Calculated properties

r2SCAN+rVV10 run on IrSbSe4 in C2/m, at 600 K finished: third-order force as a percentage of the second-order force for classical thermal displacements = 20, percentage share of four-phonon interactions in the scattering of heat-conducting phonons = 9, percent of lattice heat conduction due to interband phonon tunneling = 1
r2SCAN run on CaPtIrO6 in P-31c, at 300 K finished: third-order force as a percentage of the second-order force for classical thermal displacements = 14, percentage share of four-phonon interactions in the scattering of heat-conducting phonons = 4, percent of lattice heat conduction due to interband phonon tunneling = 2
r2SCAN+rVV10 run on monoclinic NiSiSe3 in C2/m, 300 K finished: third-order force as a percentage of the second-order force for classical thermal displacements = 17, percentage share of four-phonon interactions in the scattering of heat-conducting phonons = 12, percent of lattice heat conduction due to interband phonon tunneling = 1
r2SCAN run on cubic Laves phase NbCo2, 300 K finished: third-order force as a percentage of the second-order force for classical thermal displacements = 11, percentage share of four-phonon interactions in the scattering of heat-conducting phonons = 5, percent of lattice heat conduction due to interband phonon tunneling = 1
r2SCAN run on Li2SiO3 in Cmc21, at 300 K finished: third-order force as a percentage of the second-order force for classical thermal displacements = 16, percentage share of four-phonon interactions in the scattering of heat-conducting phonons = 7, percent of lattice heat conduction due to interband phonon tunneling = 3
r2SCAN run on orthorhombic ZnInAlO4 in Cmcm, 300 K finished: third-order force as a percentage of the second-order force for classical thermal displacements = 16, percentage share of four-phonon interactions in the scattering of heat-conducting phonons = 7, percent of lattice heat conduction due to interband phonon tunneling = 2
r2SCAN run on tetragonal Ga2SbP in I-42d, 300 K finished: third-order force as a percentage of the second-order force for classical thermal displacements = 17, percentage share of four-phonon interactions in the scattering of heat-conducting phonons = 13, percent of lattice heat conduction due to interband phonon tunneling = 0.00
r2SCAN run on DyPdBi in F-43m, at 300 K finished: third-order force as a percentage of the second-order force for classical thermal displacements = 17, percentage share of four-phonon interactions in the scattering of heat-conducting phonons = 8, percent of lattice heat conduction due to interband phonon tunneling = 0.00
r2SCAN+U run on trigonal CoGeRuO6 in P-31c, 600 K finished: third-order force as a percentage of the second-order force for classical thermal displacements = 21, percentage share of four-phonon interactions in the scattering of heat-conducting phonons = 7, percent of lattice heat conduction due to interband phonon tunneling = 12
r2SCAN run on triclinic Ga7AlO12 in P-1, 600 K finished: third-order force as a percentage of the second-order force for classical thermal displacements = 20, percentage share of four-phonon interactions in the scattering of heat-conducting phonons = 7
r2SCAN run on monoclinic Lu2Mo3O12 in C2/c, 600 K finished: third-order force as a percentage of the second-order force for classical thermal displacements = 19, percentage share of four-phonon interactions in the scattering of heat-conducting phonons = 21, percent of lattice heat conduction due to interband phonon tunneling = 58
r2SCAN+U run on monoclinic Sr2NiTeO6 in P21/c, 300 K finished: third-order force as a percentage of the second-order force for classical thermal displacements = 15, percentage share of four-phonon interactions in the scattering of heat-conducting phonons = 16, percent of lattice heat conduction due to interband phonon tunneling = 17
r2SCAN run on half-Heusler YPdSb in F-43m, 600 K finished: third-order force as a percentage of the second-order force for classical thermal displacements = 23, percentage share of four-phonon interactions in the scattering of heat-conducting phonons = 15, percent of lattice heat conduction due to interband phonon tunneling = 2
r2SCAN+rVV10 run on spinel Lu2MgSe4, 600 K finished: third-order force as a percentage of the second-order force for classical thermal displacements = 28, percentage share of four-phonon interactions in the scattering of heat-conducting phonons = 19, percent of lattice heat conduction due to interband phonon tunneling = 8
r2SCAN+U run on MgCr2O4 in Cmcm, at 300 K finished: third-order force as a percentage of the second-order force for classical thermal displacements = 13, percentage share of four-phonon interactions in the scattering of heat-conducting phonons = 12, percent of lattice heat conduction due to interband phonon tunneling = 4
r2SCAN+rVV10 run on tetragonal BaLa2S4 in I-42d, 600 K finished: third-order force as a percentage of the second-order force for classical thermal displacements = 21, percentage share of four-phonon interactions in the scattering of heat-conducting phonons = 8, percent of lattice heat conduction due to interband phonon tunneling = 23